compound  symmetry  theory  remark  formation enthalpy [eV atom⁻¹]
CoMn  C2/m, No. 12  PET-OMat-S (machine-learned potential)  -  0.05
Bi4Se3Te3  C2  DFT-PBEsol  -  -0.18
ordered Zr₀.₅Hf₀.₅O₂  C2, No. 5  DFT (LDA)  doubtful: it includes the strain energy of another functional's geometry  -3.40
Sn₃PtS₈  R3̄m, No. 166  PET-MAD-S 1.6 (machine-learned potential)  -  -0.51
Ruddlesden–Popper Ba₃Sn₂O₇  -  DFT-PBEsol  -  -2.43
ordered ZnS₀.₆Se₀.₂Te₀.₂  R3m, No. 160  PET-OMat-S (machine-learned potential)  -  -0.68
CsFeZrF₇  Cmcm, No. 63  PBE+U  -  -3.49
IrMn  Pm3̄m, No. 221  BLYP  doubtful: it includes the strain energy of another functional's geometry  -0.18
NbWCSi  P4/mmm  MS2  doubtful: it includes the strain energy of another functional's geometry  0.51
LiZnC12  P6/mmm  DFT-PBE  doubtful: it relaxed to a cell whose proportions differ from the given one's by over 8%  -0.04
ordered Cd₀.₅Zn₀.₅Se  R3m, No. 160  PET-OMat-S (machine-learned potential)  -  -0.64
SnGe5N8  R-3m  DFT-PBE  -  0.15